DFT results

α-cristobalite SiO2(101) with 4.9 single silanols per nm², reaction O-H* + O-SiH2(NEt2)* → (O)2SiH2* + HNEt2 (later ligand exchange; following O-H* + SiH2(NEt2)2 → O-SiH2(NEt2)* + HNEt2; the grafted Si is bonded to one O of the surface), 1.63 nm² cell / r²SCAN+rVV10 / zero-point correction to the activation barrier: 0.07 eV / zero-point correction to the reaction energy (to the separated products): 0.02 eV
β-Si3N4(0001) with 6.0 NH2 and 6.0 NH per nm², reaction N-SiH2(NHtBu)* + NH2 → N-SiH(NHtBu)* + NH3 (hydrogen abstraction by a radical; following N-H* + SiH2(NHtBu)2 → N-SiH2(NHtBu)* + tBuNH2; the grafted Si is bonded to one NH of the surface), 1.50 nm² cell / r²SCAN+rVV10 / zero-point correction to the activation barrier (from the adsorbed state): -0.03 eV / zero-point correction to the transition-state energy (relative to the separated reactants): 0.04 eV / zero-point correction to the reaction energy (from the separated reactants to the separated products): 0.15 eV